When Sb substituting for Ta in TaPd2 (space group Immm) (1 in 9) is calculated with DFT-r2SCAN, the D(E) averaged from about 0.4 eV below to about 0.4 eV above EF is 0.556 states/eV per atom.
When a K substitutional on Sr (KSr) (site 3 of 3) in orthorhombic Sr3CaFe4O12 (space group No. 38) (on 1 of 6 sublattice sites) is calculated with DFT-r2SCAN (remark: doubtful: it includes the strain energy of another functional's geometry), the energy of substitution is 4.40 eV.
When monoclinic AuSn3Sb (space group No. 14) is calculated with DFT-r2SCAN, the D(E) averaged from about 0.4 eV below to about 0.4 eV above EF is 0.376 states/eV per atom.
We ran DFT-HSE06 on Li3MgRh4Zn4 (space group Cm) (remark: doubtful: it includes the strain energy of another functional's geometry) and found that its ΔEf is -0.38 eV atom⁻¹.
When a Bi substitutional on Nb (BiNb) in tetragonal NbIr (space group No. 123) (on 1 of 16 sublattice sites) is calculated with r2SCAN-L, the D(E) averaged from about 0.4 eV below to about 0.4 eV above EF is 0.769 states/eV per atom.
When the (110) surface of AgAuSn (space group F-43m) (6.8 Å film) is calculated with SevenNet-l3i5 (machine-learned potential), the specific surface energy is 0.52 J/m^2.
We ran r2SCAN+rVV10 on Co2Ag2CuRu (space group C2/m) (remark: doubtful: it includes the strain energy of another functional's geometry) and found that its ΔEf is 0.38 eV atom⁻¹.
We ran DFT-PBEsol on the (11-20) surface of trigonal SrMgCu2Zn2 (space group No. 164) (4.3 Å thin film) (remark: doubtful) and found that its D(E) averaged from about 0.2 eV below to about 0.2 eV above EF is 0.656 states/eV per atom.
We ran DFT-PBEsol on monoclinic NiPS (space group No. 14) and found that its D(E) averaged from about 0.4 eV below to about 0.4 eV above EF is 0.553 states/eV per atom, its polycrystalline shear modulus in the Voigt-Reuss-Hill approximation is 59.35 GPa, its Young's modulus (Voigt–Reuss–Hill average) is 155.9 GPa, its isotropic Poisson ratio (VRH) is 0.314, its polycrystalline longitudinal sound velocity is 6.746 km s⁻¹ and its polycrystalline shear wave velocity is 3.515 km s⁻¹.
We ran DFT-r2SCAN on a neutral vacancy on the Se sublattice (VSe) in rhombohedral LaYSeS (space group No. 160) (28-atom supercell, referenced to the pure elements) and found that its formation enthalpy is 4.67 eV.
When the (100) surface of tetragonal TaWMo (space group No. 107) (12.7 Å thin film) is calculated with DFT (LDA) (remark: doubtful: it includes the strain energy of another functional's geometry), the specific surface energy is 4.29 J/m^2.
When a Pd substitutional on Y (PdY) in triclinic Y2C3N6 (space group No. 2) (on 1 of 6 sublattice sites) is calculated with DFT-PBEsol (remark: doubtful), the energy of substitution is 8.66 eV.
We ran DFT-r2SCAN on a neutral S-on-Te antisite (site 1 of 4) in MgHg4STe4 (space group Imm2) (50-atom cell) and found that its calculated E_gap (HOMO-LUMO) is 0.000 eV.
We ran r2SCAN+D3(BJ)+SOC on tetragonal LaZrGe (space group No. 129) and found that its D(E) averaged from about 0.4 eV below to about 0.4 eV above EF is 1.115 states/eV per atom.
We ran DFT-r2SCAN on a neutral vacancy on the B sublattice (VB) in triclinic CuB2SnO6 (space group No. 2) (30-atom host supercell) and found that its average outward relaxation of the first-neighbor shell around the defect is 0.134 Å and its maximum displacement of a host atom from its unrelaxed position is 0.275 Å.
We ran MACE-MPA-0 (machine-learned potential) on tetragonal K2ZrCl4Br2 (space group No. 87) and found that its cell volume per atom is 33.1 Å^3/atom.
When trigonal Ga6P5As (space group No. 157) is calculated with DFT-PBEsol, the cell volume per atom is 20.5 Å^3/atom.
We ran rVV10 on Cu substituting for Hg in HgAt2 (space group P42/nmc) (1 in 8) and found that its calculated E_gap (HOMO-LUMO) is 0.000 eV.
We ran DFT-PBEsol on a neutral Cr antisite on the Pd site (CrPd) in tetragonal CrPd4Au4 (space group No. 139) (27-atom supercell, referenced to the pure elements) (remark: not the ground state) and found that its formation enthalpy is 0.63 eV.
We ran DFT (LDA) on an isolated sheet of trigonal In2TeSe (space group No. 164) (2-layer) and found that its ionization energy is 5.65 eV.
We ran DFT-HSE06 on S substituting for O (site 1 of 3) in Ba2CuSi2O7 (space group P-421m) (1 in 28) and found that its calculated E_gap (HOMO-LUMO) is 3.360 eV, its net spin magnetization integrated over the cell is 4 Bohr magnetons and its largest local spin magnetic moment μ_spin is 0.777 Bohr magnetons.
When the (100) surface of TiAl2 (space group Pmmn) (6.2 Å film) is calculated with TM, the D(E) averaged from about 0.2 eV below to about 0.2 eV above EF is 0.815 states/eV per atom.
We ran r2SCAN+D3(BJ) on a Sn substitutional on Ta (SnTa) in rhombohedral Ta2Nb4MoC7 (space group No. 166) (25% Sn doping) and found that its D(E) averaged from about 0.4 eV below to about 0.4 eV above EF is 0.338 states/eV per atom.
When the (0001) surface of rhombohedral cobalt titanate (space group No. 148) (4.6 Å thin film) is calculated with DFT-r2SCAN, the net magnetic moment μ is 0.60 Bohr magnetons per atom.